Simulation summary

Task: estimate the DFT (r2SCAN) result for the (110) double perovskite CaBa2TeO6 surface (top layer 2 O, then Ba2CaTeO2).
Answer: outer atoms move out from slab middle (O) -0.19 Å

Q: What does r2SCAN+rVV10 give for the (001) surface of RbSn2Br5 (I4/mcm) (ending in half a plane of Sn2Br over 2 Br)?
A: The tensile surface stress averaged over directions is 0.3 N/m.

Task: estimate the DFT (r2SCAN) result for a (110) slab of tetragonal Ta4Rh5 intermetallic (I4/mmm) (top layer a half-occupied layer of Rh, then 2 Ta).
Answer: surface energy 2.72 J/m²

Task: estimate the r2SCAN+rVV10 result for a (100) slab of monoclinic Ba4Pt intermetallic (P2/m) (top layer Ba, then Ba and Pt).
Answer: outer atoms move out from slab middle (Ba) -0.08 Å

Task: estimate the r2SCAN with HSE06 band edges result for a Fe substitutional on Hf (Fe_Hf) in triclinic Hf2ON2 (P1) (Wyck. 1a, frac. coords. 0.53 0.76 0.72) (remark: further charges may be stable).
Answer: emission width at 300 K (hole capture at charge -2) 0.52 eV

Task: estimate the DFT (r2SCAN) result for the (101) orthorhombic GaLa3OS5 surface (Pnma) (top layer LaGaS2, then S, from the bulk band edges).
Answer: electron affinity 4.29 eV

Q: What does hybrid DFT (HSE06) give for a disordered solid solution of Zr(O1−xSx)2 (x = 0.25) (P2_1/c) (remark: The cell didn't keep the structure that is given, since its atoms moved up to 1.5 Å from their sites, so its values are those of a distorted form)?
A: The calculated band gap with spin-orbit coupling is 2.85 eV.

Task: estimate the DFT (r2SCAN) result for a (001) slab of tetragonal Ca5AuZn2 intermetallic (I4/mcm) (top layer a half-occupied layer of Au, then 2 Ca).
Answer: tensile surface stress averaged over directions -1.3 N/m

Q: What does r2SCAN+rVV10 give for BaRhSi (P4/nmm)?
A: The exfoliation energy is 40.5 meV/Å², the exfoliation energy is 113 meV/atom, the layer states at Fermi level is 0.66 per eV per atom, the layer work function is 2.70 eV and the layer net moment is 0.49 μB per formula unit.

Q: What does DFT (r2SCAN) give for the (110) cubic Rb2SiF6 surface (Fm-3m) (top layer 2 F, then Rb2SiF2, from the bulk band edges)?
A: The electron affinity is 0.63 eV.

Q: What does DFT (r2SCAN) give for an isolated P solute atom in rhombohedral Nb6Zn7 intermetallic (R-3m) (remark: it replaces Zn; with a chemical potential of -0.38 eV for the replaced atom)?
A: The heat of solution from its element is -1.36 eV.

Task: estimate the hybrid DFT (HSE06) result for the (100) surface of DyAlO3 (Pnma) (ending in 2 O over Dy, from the bulk band edges) (remark: 4f levels left out).
Answer: electron affinity 0.37 eV